crystal; space group; case; theory; result
Ir2Co5Ni3; Cm; neutral iridium monovacancy (next to 4 Co, 3 Ir and 5 Ni), periodic cell with 30 atoms; r2SCAN; "density of states within about 0.4 eV of the Fermi level 0.942 states/eV per atom; spin polarisation near the Fermi level -50.88 %; net spin moment of the cell 38.17 μB; largest spin moment on one atom 2.029 μB"
Ge2SbSe3; P-1; neutral antimony interstitial, periodic cell with 36 atoms; r2SCAN+rVV10; density of states within about 0.4 eV of the Fermi level 0.163 states/eV per atom